Calculated properties

r²SCAN run on H at the Σ3 (112)[1-10] symmetric tilt grain boundary in fcc Rh, interstitial, 2.83 solute atoms per nm² finished: smallest distance between an hydrogen atom and any rhodium atom = 1.83 Å, Bader charge of the H solute = -0.12 e, Δδ_n (normal expansion, relative to clean GB) = 0.05 Å